r²SCAN run on TlAgO(SeO4) [C2/c] finished: hole effective mass along [010] = 4.7 m_e, effective mass of holes in a direction inclined at 4° to [10−1] = 7.7 m_e, effective mass of holes in a direction inclined at 6° to [101] = 12 m_e
r²SCAN+rVV10 run on K₄SiSe₄ [P4₂/nmc, #137] finished: ab-plane hole mass = 4.2 m_e, effective hole mass along the crystallographic c axis = 13 m_e
r²SCAN run on AgBi₂ScS₅ [Cmc2₁, #36] finished: effective hole mass along the crystallographic c axis = 1.3 m_e, hole effective mass along the a axis = 1.5 m_e, hole effective mass along [010] = 7.2 m_e
r²SCAN+rVV10 run on C16H17CuNO4S [P-1] finished: effective mass of holes in a direction inclined at 22° to [111] = 3.3 m_e, effective mass of holes in a direction inclined at 18° to [1−10] = 12 m_e, effective mass of holes in a direction inclined at 9° to [10−1] = 24 m_e
r²SCAN run on Ag2BiZnF8 [P2/m] finished: hole effective mass at 11° from the normal to the ab plane = 4.5 m_e, hole effective mass along [010] = 8.8 m_e, hole effective mass at 11 degrees from the crystallographic a direction = 20 m_e
r²SCAN+U run on MnIn₂GaO₆ [P1, #1] finished: effective mass of holes in a direction inclined at 27° to [1−11] = 1.8 m_e, effective mass of holes in a direction inclined at 10° to [011] = 8.2 m_e, hole effective mass at 8 degrees from the crystallographic a direction = 8.6 m_e
r²SCAN+rVV10 run on Al(SH)S [Pm, #6] finished: effective mass of holes in a direction inclined at 19° to [10−1] = 1.0 m_e, effective mass of holes in a direction inclined at 20° to [101] = 1.3 m_e, hole effective mass along [010] = 3.3 m_e
r²SCAN+rVV10 run on TlPt₂S₃ [R-3m, #166] finished: ab-plane hole mass = 1.3 m_e, effective hole mass along the crystallographic c axis = 0.42 m_e
r²SCAN+U run on NiSc₂GeO₆ [R3, #146] finished: ab-plane hole mass = 12 m_e, effective hole mass along the crystallographic c axis = 4.7 m_e
r²SCAN run on MgSe₂ [R-3m, #166] finished: ab-plane hole mass = 0.60 m_e, effective hole mass along the crystallographic c axis = 0.55 m_e
r²SCAN+rVV10 run on Fr3Cl2F [P-3m1] finished: ab-plane hole mass = 4.4 m_e, effective hole mass along the crystallographic c axis = 4.2 m_e
r²SCAN+rVV10 run on GaSBr [Pmn2₁, #31] finished: hole effective mass along the a axis = 0.48 m_e, effective hole mass along the crystallographic c axis = 3.1 m_e, hole effective mass along [010] = 11 m_e
r²SCAN+rVV10 run on La₅AgSe₈ [I-4, #82] finished: ab-plane hole mass = 0.93 m_e, effective hole mass along the crystallographic c axis = 27 m_e
r²SCAN+rVV10 run on SrSiS₃ [P2₁/c, #14] finished: hole effective mass at 2° from the normal to the ab plane = 3.3 m_e, hole effective mass along [010] = 3.4 m_e, hole effective mass at 2 degrees from the crystallographic a direction = 8.3 m_e
r²SCAN run on La3BS6 [Cmc21] finished: effective hole mass along the crystallographic c axis = 0.43 m_e, hole effective mass along [010] = 3.2 m_e, hole effective mass along the a axis = 4.2 m_e
r²SCAN+rVV10 run on Sn2TeAt2 [R-3m] finished: ab-plane hole mass = 0.19 m_e, effective hole mass along the crystallographic c axis = 0.32 m_e
r²SCAN+rVV10 run on Cs₂Hg₃Se₄ [Ibam, #72] finished: hole effective mass along [010] = 2.0 m_e, effective hole mass along the crystallographic c axis = 2.4 m_e, hole effective mass along the a axis = 5.6 m_e
r²SCAN+rVV10 run on Y₂CI₂ [P-3m1, #164] finished: ab-plane hole mass = 0.59 m_e, effective hole mass along the crystallographic c axis = 3.6 m_e
r²SCAN+U run on V₂O₃ [P1, #1] finished: effective mass of holes in a direction inclined at 20° to [111] = 9.8 m_e, effective mass of holes in a direction inclined at 16° to [11−1] = 13 m_e, effective mass of holes in a direction inclined at 6° to [1−10] = 30 m_e
r²SCAN+rVV10 run on KAgZrSe₃ [P2₁/m, #11] finished: hole effective mass along [010] = 0.31 m_e, mh* along [101] = 1.1 m_e, effective mass of holes in a direction inclined at 12° to [10−1] = 7.4 m_e
r²SCAN+U run on MnAsO₄ [Pnma, #62] finished: hole effective mass along [010] = 0.54 m_e, hole effective mass along the a axis = 9.3 m_e
r²SCAN+rVV10 run on C7H15NaO7Te [P21] finished: hole effective mass along [010] = 1.8 m_e, hole effective mass along the a axis = 9.0 m_e
r²SCAN+rVV10 run on SrGa2Br6 [R3] finished: ab-plane hole mass = 7.8 m_e, effective hole mass along the crystallographic c axis = 1.6 m_e
r²SCAN+U run on Cs₂CoNpO₆ [I4/mmm, #139] finished: ab-plane hole mass = 1.4 m_e